Computed values

compound & space group & system & method & remark & result \\
\hline
Mg3ZnO4 & R-3m & electrons & r2SCAN + spin-orbit coupling & - & Seebeck coefficient at 600 K (doping 1e+18 per cm³) -458 μV/K; Seebeck coefficient at 600 K (doping 1e+19 per cm³) -264 μV/K; Seebeck coefficient at 600 K (doping 1e+20 per cm³) -100 μV/K \\
monoclinic Cu$_{2}$SiS$_{3}$ & Cc, No. 9 & holes & HSE06 + spin-orbit coupling & - & highest power factor over relaxation time (300 K) 6.1 ×10¹⁰ W/(m K² s); highest power factor over relaxation time (600 K) 22 ×10¹⁰ W/(m K² s); highest power factor over relaxation time (900 K) 38 ×10¹⁰ W/(m K² s) \\
CaLaCrTaO6 & Pc & - & r2SCAN+U and HSE06 & signs depend on the cell's orientation & piezoelectric strain coefficient (d11) 1.7 pC/N; piezoelectric strain coefficient (d12) -0.3 pC/N; piezoelectric strain coefficient (d13) -3.5 pC/N; piezoelectric strain coefficient (d15) 2.2 pC/N; piezoelectric strain coefficient (d24) -0.9 pC/N; piezoelectric strain coefficient (d26) -0.7 pC/N \\
orthorhombic Sr$_{2}$YAlS$_{5}$ & Cmc2$_{1}$, No. 36 & - & r2SCAN & - & elastic constant (C44) 24.0 GPa; elastic constant (C55) 38.6 GPa; elastic constant (C66) 33.6 GPa \\
monoclinic C$_{4}$H$_{5}$LiO$_{2}$ & C2/c, No. 15 & - & HSE06 & - & electronic permittivity 2.48; refractive index 1.58; birefringence 0.271; reflectance below the gap 0.050; electronic polarisability 8.63 Å³ per formula unit \\
Sr3CaS4 & P4/mmm & at 300 K & r2SCAN+rVV10 & - & lattice thermal conductivity 9.2 W/(m K); isotopically pure lattice thermal conductivity 9.3 W/(m K); lattice thermal conductivity in 100 nm grains 5.2 W/(m K); lattice thermal diffusivity 6.2 mm²/s; isochoric heat capacity 1.49 MJ/(m³ K); heat capacity weighted anharmonic linewidth percent of frequency 1.2 \\
K3NaW2O8 & C2/c & - & r2SCAN & - & mean on site force constant (K) 38 N/m; mean on site force constant (Na) 50 N/m; mean on site force constant (W) 1084 N/m; mean on site force constant (O) 265 N/m \\
monoclinic CaCuGe$_{2}$O$_{6}$ & P2$_{1}$/c, No. 14 & - & r2SCAN and HSE06 & - & strongest infrared line 686 cm-1; strongest infrared line's intensity 839 km/mol; total infrared intensity 6089 km/mol; highest polar longitudinal frequency 885 cm-1 \\
Al2AsP & I-42d & holes & r2SCAN + spin-orbit coupling & - & highest power factor over relaxation time (300 K) 15 ×10¹⁰ W/(m K² s); highest power factor over relaxation time (600 K) 50 ×10¹⁰ W/(m K² s); highest power factor over relaxation time (900 K) 90 ×10¹⁰ W/(m K² s) \\
orthorhombic Rb$_{2}$MnS$_{2}$ & Ibam, No. 72 & - & r2SCAN+rVV10 & - & isochoric specific heat at 298 K 0.408 J/(g K) \\
BiB3O6 & Pca21 & - & r2SCAN & - & elastic constant (C44) 106 GPa; elastic constant (C55) 117 GPa; elastic constant (C66) 90.4 GPa \\
Ba2ScSbO6 & Fm-3m & - & r2SCAN & - & strongest Raman line 512 cm-1; strongest Raman line percent of area 62; strongest Raman line efficiency 140 ×10⁻⁹ per cm per sr; total Raman efficiency 230 ×10⁻⁹ per cm per sr; mean electronic permittivity 4.20 \\